DFT results

We ran harmonic transition-state theory on r2SCAN+rVV10//rev-vdW-DF2 on Mo(PF₃)₆* → Mo(PF₃)₅* + PF₃* on Si-terminated Mo₃Si(110) (remark: the same calculation in rev-vdW-DF2 missed its lab check on barriers) and found that its base-10 logarithm of the reactive sticking coefficient at 300 °C is -11.6.
When the Feᵢ defect in Ni₃Si (trinickel silicide) (Pm-3m) is calculated with DFT-r2SCAN (remark: not checked against measurements; it pushes an atom of Ni off its site), the solution energy of Fe relative to bulk Fe is 4.13 eV.
When the As_N-Fᵢ complex in wurtzite gallium nitride (P6₃mc) (charge 0, spin 1/2, about Cs symmetry, nucleus: Ga with 4 N at 1.93 to 1.95 Å, 4.5 Å from the atom with the most spin, mean of 2 alike) is calculated with DD-PBE0 on HSE06 geometries (remark: this charge is never the stable one), the ⁶⁹Ga nuclear quadrupole coupling eQV_zz/h is 6.54 MHz and the net spin within the atom's Voronoi cell is 0.003 electrons.
When a C atom (in C2F2; bonded to C and F, and to Si of the surface) of reacted hexafluorobutadiene (split into C2F3 (on N and Si), C2F2 (on N and Si) and F (on Si)) on pristine β-Si₃N₄(0001) (at a coverage of 0.67/nm²) is calculated with HSE06 ΔSCF on r2SCAN+rVV10 geometries (remark: not checked against measurements; the surface is metastable, as it has a lower form; other products may be lower), the C 1s BE shift referenced to C bonded to 2 C and F in gas-phase C₄F₆ is -2.90 eV.